First-principles data

According to DFT-r2SCAN, Al diffusion by exchange with a vacancy in CoSi₂ (space group Fm3̄m, no. 225) (on Si's site, paired with a vacancy of Si) (remark: not checked against measurements; a structure wasn't relaxed in its final electronic state) has a solute–vacancy binding energy (positive = attractive) of 0.12 eV. At the RPBE on r2SCAN geometries level, Si on Ta's site in TaC (space group Fm-3m) (remark: not checked against measurements) shows a heat of solution of silicon (references: bulk Si and bulk Ta) of 3.30 eV. According to DFT-HSE06, Zr replacing Hf in monoclinic HfO₂ (net spin 0 μB at charge 0 and 1 μB at charge -1) (remark: from an extrapolated curve; such barriers missed their lab check, and real ones can be far lower) has a classical barrier to electron trapping by the defect in charge state 0, from configuration-coordinate curves of 0.13 eV and an electron capture barrier from Marcus theory (initial charge state 0) of 0.14 eV. According to r2SCAN+rVV10, a P4mm BaTiO₃(001) ferroelectric capacitor with SrO-terminated SrIrO₃(001) top and bottom electrodes in short circuit (17 cation planes thick, ending in TiO2, cubic perovskite SrIrO3 strained to fit the film, abrupt single-domain model, planes counted from the interface that the polarization points away from) (remark: not checked against measurements) has a plane-resolved DOS at E = E_F in cation plane no. 7 of 9.8e-08 per eV per cation, a plane-resolved DOS at E = E_F in cation plane no. 8 of 5.8e-09 per eV per cation, a plane-resolved DOS at E = E_F in cation plane no. 9 of 1e-07 per eV per cation, a plane-resolved DOS at E = E_F in cation plane no. 10 of 3.8e-09 per eV per cation, a plane-resolved DOS at E = E_F in cation plane no. 11 of 1.3e-06 per eV per cation and a plane-resolved DOS at E = E_F in cation plane no. 12 of 1.4e-07 per eV per cation. According to CCSD(T)//ωB97X-D3(BJ), electron-impact ion-pair formation from gas-phase CrOCl₂ giving CrCl₂⁺ and O⁻ (remark: not checked against measurements; some of this molecule's thresholds have a large triples correction) has a thermodynamic energy threshold E_thr at 0 K of 13.26 eV. According to RPBE//r2SCAN+rVV10, the reaction MoOF4 → MoOF3* + F* on Cu (111), bare (0.88 nm² cell) (remark: r2SCAN+rVV10 missed its lab check on barriers; the saddle may be that of another motion) has an activation barrier from the adsorbed state of 0.82 eV and an E_TS − E(separated reactants) of 1.31 eV. At the PBE0-D3(BJ) on r2SCAN+rVV10 geometries level, the reaction Si-O + HF → Si-F + H-O of one molecule with one Si-O bond in H-free amorphous silicon oxycarbide with 9 at.% C (Si₄₂C₁₀O₆₄ model) (at one 1.68 Å bond picked for a low product, with the attacked Si bonded to 3 O and 1 C, and the leaving O to 2 Si at an angle of 125° to the bond) (remark: barely checked against measurements; the glass is a bond-switching model; probably about 0.2 eV too low, to judge by coupled cluster on molecules) shows a saddle-point energy (isolated molecule + pristine glass taken as zero) of 0.12 eV and an E_a (from the molecule's lowest state next to the bond) of 0.49 eV. At the B3LYP-D4/C-PCM level, aqueous Si-H hydrolysis of the SiGe model cluster Si(GeH₃)F₂-H by H2O (3 further explicit waters, in pure water, associative path) (remark: this method missed its lab check) shows a ΔG at 25 °C from the lower to the upper of the two points defining the ωB97M-V barrier of 70.8 kJ mol⁻¹. At the DFT-r2SCAN level, Mg on Zn's site next to Sn on Ga's site in InGaZnO4 (space group P2/m) (Ga and Zn ordered in rows, charge +1, atom: Mg with 5 O at 1.94 to 2.22 Å, part of the defect) shows a QTAIM atomic charge of Mg in the ground state of 1.67 e. According to HSE06 on r2SCAN geometries, the (111) intrinsic stacking fault in ZnS (space group F4̄3m, no. 216) (remark: the same calculation in r2SCAN missed its lab check) has a planar fault energy of 5.6 mJ/m². According to DFT (LDA), layered hexagonal (held flat) GaN with Gd on 8.33% of the cation sites (clamped to the wurtzite phase's (0001) plane at +3% biaxial strain, one quasi-random Ga44Gd4N48 cell) (remark: the same calculation in HSE06 missed its lab check; 4f levels left out) has a calculated band gap (counting any defect levels) of 1.61 eV. According to r2SCAN+rVV10, In_Sn in free-standing monolayer 1T-SnS₂ (remark: the same atoms are lower as another defect; such values missed their lab check) has an E(+1/+2) - E_VBM of -0.61 eV, an E_CBM - E(+1/+2) of 2.56 eV and a position of the +2/+1 defect transition level relative to E_vac of -7.72 eV. At the DFT-HSE06 level, Rh₅Mg₂GeB₂ (space group P4/mbm, no. 127) (r2SCAN structure) shows a ballistic-limit conductance per cross-sectional area, current crossing the (001) plane of 0.316 ×10¹⁵ S/m², a ballistic-limit conductance per cross-sectional area, current crossing the (100) plane of 0.218 ×10¹⁵ S/m², a ballistic-limit conductance per cross-sectional area, current crossing the (110) plane of 0.218 ×10¹⁵ S/m², a ballistic-limit conductance per cross-sectional area, current crossing the (101) plane of 0.311 ×10¹⁵ S/m² and a ballistic-limit conductance per cross-sectional area, current crossing the (111) plane of 0.305 ×10¹⁵ S/m². According to HISS, missing O atom near the interface of amorphous HfO₂ with amorphous InGa₃Zn₂O₈ (1.0 Å into the amorphous HfO2 from interface 1, total charge +2, reaction: H in the O vacancy + H on a nearby anion → the vacancy + H2) (remark: one path at one site in one model; the H2 is bound to the site; the reactants have a lower arrangement; not checked against measurements) has an E_a,fwd of 0.74 eV. At the r2SCAN+rVV10 level, α-cristobalite SiO₂(101) (4.9 single silanols per nm²) with adsorbed HCOOH (coverage 0.61 per nm², intact) (remark: this method missed its lab check) shows an electronic adsorption energy ΔE_ads, exothermic negative of -0.86 eV. At the RPBE-D3//r2SCAN+rVV10 level, SiHCl₃ on the hydroxylated (111) surface of cubic bixbyite Y₂O₃, 3.1 bridging OH nm⁻² (coverage 0.52 per nm², reacted: split into SiHCl2 (on O) and Cl (on Y), 1 Si-Cl bond opened) (remark: not checked against measurements; other products may be lower) shows a reactive adsorption energy from the gas (negative if exothermic) of -2.95 eV. At the PBE0-D3(BJ) on r2SCAN+rVV10 geometries level, one H2O molecule in borophosphosilicate glass with three B and two P to 14 Si (modelled as Si28B6P4O75) (at one cell's lowest site, centred 2.81 Å from the nearest atom of the undisturbed glass, closest contact H to O 1.88 Å) (remark: not checked against measurements; the glass is a bond-switching model) shows a solution energy (relative to the free gas, negative if bound) of -0.60 eV. According to rev-vdW-DF2, the surface reaction MoO₂Cl₂_ads → MoO₂Cl_ads + Cl_ads on Mo(110) with 10.7 × 10¹⁴ cm⁻² of preadsorbed O (1.12 nm² cell) (remark: this method missed its lab check on clean surfaces' barriers; the layer has a lower arrangement that the search missed; the barrier may be far too high, as the path may not begin at the reactant's lowest pose; the layer rearranges into a higher form than its reference, and a lower one may exist; no saddle was found on the path) has an E_max of the proposed path vs. gas-phase reactant of -1.92 eV and a shift in the gas-referenced energy maximum of the proposed path relative to the clean surface of 2.57 eV. At the r2SCAN+rVV10 level, HfCl4 adsorbed on a full inhibitor layer of pentanenitrile (bound by BuCN → C5H8N* + ½ H2; 2.7 per nm²) on W (110), bare (1.48 nm² cell) (remark: not checked against measurements; it binds more strongly between the inhibitors) shows a molecular adsorption energy, E(surface + molecule) − E(surface) − E(molecule) of -0.53 eV. According to ωB97M-V/SMD//B3LYP-D4 with no outer waters, the [Hf(C₂H₃O₂)(OH)₃(H₂O)₂] species in an aqueous medium (distorted octahedral, singlet, ligand bound by 1 carboxyl O; ligand, in any protonation state: acetate) has a Hf IAO atomic charge of 1.72 e, an intrinsic atomic orbital charge on the acetate ligand of -0.57 e, a mean IAO charge of the hydroxo ligands of -0.48 e, an average intrinsic atomic orbital (IAO) charge per coordinated water molecule of 0.14 e and an intrinsic atomic orbital (IAO) charge of the most positive hydrogen of 0.438 e. At the PBEsol ΔSCF on r2SCAN+rVV10 geometries level, a surface Zr atom (bonded to 6 O, and to O of the adsorbate; 1.3 Å below the adsorbate-free surface's top heavy atom; one of 2 alike) beside reacted acetylacetone (enol) (split into C5H7O2 (on Zr) and H (on O)) on bare (1̄11) surface of monoclinic ZrO₂ (coverage 0.75 per nm²) (remark: its lab check passed, but had no case like this; other products may be lower; less sure for a transition metal in a compound) shows a zirconium 3d5/2 core-electron binding energy shift (ΔCEBE) from the same level in the substrate of 0.07 eV. At the DFT-r2SCAN level, a C dangling bond (backed by three Si) near the interface of nitrided SiO2 on 4H-SiC(11-20) (0.8 Å into the 4H-SiC from interface 1) (remark: one site in one model; the same calculation in HSE06 failed its lab check) shows an E(0/-1) − E_V in terms of the 4H-SiC valence band edge of 1.22 eV. According to r2SCAN + transition-state theory with r2SCAN vibrations, PdSi (space group Pnma) (stoichiometric crystal) (remark: this method missed its lab check on diffusion in compounds; a lower path may exist) has a -d ln D/d(1/k_BT) at 300 °C, D being the net-transport (not tracer) diffusivity of Si along b of 1.74 eV, a lg D of Si parallel to b at 100 °C, mass-transport diffusivity rather than tracer diffusivity, D in cm² s⁻¹ of -25.3, a lg D of Si parallel to b at 300 °C, mass-transport diffusivity rather than tracer diffusivity, D in cm² s⁻¹ of -17.1, a lg D of Si parallel to b at 400 °C, mass-transport diffusivity rather than tracer diffusivity, D in cm² s⁻¹ of -14.8, a pre-exponential factor of the net-transport (non-tracer) diffusion coefficient of Si along the b axis of 0.02 cm²/s and a ΔV* for Si diffusion ∥ b (net transport, not tracer) of 0.82 atomic volumes. At the detailed balance with unit sticking on rev-vdW-DF2 level, SiH3F adsorbed on Ir(211) (remark: this method missed its lab check on binding energies; some starts fell apart, so it may be short-lived) shows a log10 k_des(200 °C) in s⁻¹ of 11.7, a log10 k_des(300 °C) in s⁻¹ of 12.1 and a log10 k_des(400 °C) in s⁻¹ of 12.4. According to r2SCAN-D4//ωB97X-D3(BJ), the gas-phase DEA reaction MoF₅(NH₂) + e⁻ → MoF₄(NH₂) + F⁻ (remark: not checked against measurements) has a thermodynamic energy threshold E_thr at 0 K of 0.34 eV. At the rev-vdW-DF2//r2SCAN+rVV10 level, the reaction Si-H* + MoCl5 → Si-Cl* + MoHCl4 (ligand's swap with surface hydrogen) on Si(100)-2×1 with both atoms of every dimer capped by a single H (1.18 nm² cell) (remark: not checked against measurements) shows an adsorption energy prior to reaction, negative for binding of -0.72 eV, an E(separated products) − E(separated reactants) of -0.14 eV, a reaction energy excluding product desorption (separated reactants to adsorbed products) of -0.53 eV and an E_des of the gaseous product of 0.39 eV. At the DFT (LDA) level, anatase TiO2 ((100) film at +3% biaxial strain, space group Imma) (remark: not checked against measurements) shows a calculated band gap of 2.21 eV. According to DFT-r2SCAN, an O atom (bonded to 4 Zn; 3.02 Å from the defect) at an O vacancy holding one H (charge -1; as H on metal; the missing O was bonded to 4 Zn; nearest metals Zn at 1.6 Å, Zn at 1.8 Å, Zn at 1.9 Å, Zn at 2.1 Å and Zn at 2.9 Å) in amorphous Ga-Zn oxide (Ga:Zn = 1:2) (remark: not checked against measurements; a learned potential made the glass; it may ionize in a larger cell; metals trap two of the electrons, and in HSE06 such forms are almost never as stable as charge +1; without the cell's charged background, about 0.2 eV higher per unit of positive charge; with the core hole its sign may differ) has an initial-state chemical shift of the O 1s binding energy from its mean in the defect-free film of -0.44 eV and an initial-state O 1s core-level binding energy shift relative to the same atom in the defect-free structure of -0.11 eV. At the transition-state theory on HSE06-D3(BJ)//r2SCAN+rVV10 level, the reaction MoO2Cl* + H2 → MoHOCl(OH)* on AlN(0001), with NH2 on three in four of the top Al atoms and NH3 on the rest, carrying the product of N-H* + MoO2Cl2 → N-MoO2Cl* + HCl (1.00 nm² cell, gas at 10 Pa) (remark: not checked against measurements; the polar slab has an unscreened field; the precursor's own reaction is doubtful; the reference surface relaxed to a lower form; with estimated vibrations) shows a log10 k_fwd (k_fwd in s⁻¹, adsorbed reactant) at 250 °C of -6.0. According to transition-state theory on HSE06-D3(BJ)//r2SCAN+rVV10, the reaction [C6H6N]* + HfCl4 → Cl* + [C6H6N]HfCl3 at a full inhibitor layer of aniline (bound by aniline + OH* → C6H6N* + H2O; 4.2 per nm²) on Cu native-oxide surrogate, Cu₂O(100) with 5.6 bridging OH per square nanometer (1.43 nm² cell, gas at 10 Pa) (remark: not checked against measurements; from a constrained structure, not a true saddle; in the adsorbed product the ligand only bridges to the surface; with estimated vibrations) has a log10(k_rev/s⁻¹) at 250 °C of 7.5. According to B2GP-PLYP-D3(BJ)//ωB97X-D3(BJ), gaseous SiPh(OMe)2 (name: dimethoxo(phenyl)silicon) (remark: not checked against measurements) has a vertical IE of 7.03 eV, an adiabatic IP of 5.59 eV, a vertical electron affinity EA_v of 0.64 eV, an adiabatic electron affinity (EA_a) of 1.38 eV and a vertical photodetachment energy of the anion of 2.12 eV. According to DFT-r2SCAN, a Si-on-Hf antisite in zircon-type HfSiO₄ (charge -1, C1 symmetry, atom: the defect's Si, with 3 O as neighbours) has a largest eigenvalue of the on-site force-constant matrix (all other atoms held fixed) of 21.6 eV/Å², an intermediate principal value of the onsite force-constant tensor Φ_ii (all other atoms clamped) of 17.0 eV/Å² and a lowest eigenvalue of the single-atom Hessian (all other atoms frozen) of 13.9 eV/Å².